Crystal  Case  Theory  Remark  Molecular adsorption energy (negative if bound) [eV]
a-SiO2 (4.1 OH/nm²)  tricarbonyl(trimethylenemethane)ruthenium adsorbed on a full inhibitor layer of methanesulfonic acid (bound by MeSO3H + OH* → CH3SO3* + H2O; 3.4 per nm²), 1.45 nm² cell  rev-vdW-DF2//r2SCAN+rVV10  not checked against measurements; one patch of a glass that a learned potential made; the slab has a lower form  -0.54
β-Si3N4(0001) with 6.0 Si-H and 6.0 NH per nm²  HfCl4 adsorbed, 1.50 nm² cell  optB88-vdW//r2SCAN+rVV10  not checked against measurements  -0.73
clean Ru(0001)  HfCl4 adsorbed on a full inhibitor layer of butanal (bound by butanal → C4H7O* + ½ H2; 3.8 per nm²), less one molecule per cell,, 1.57 nm² cell  r2SCAN+rVV10  not checked against measurements; the inhibitors move aside, over an unknown barrier  -2.58